Calculated properties

Task: estimate the DFT (r2SCAN) result for Zr2Ir3In2 (R-3m, no. 166).
Answer: lowest optical phonon at the zone centre (negative if imaginary) 72.61 cm⁻¹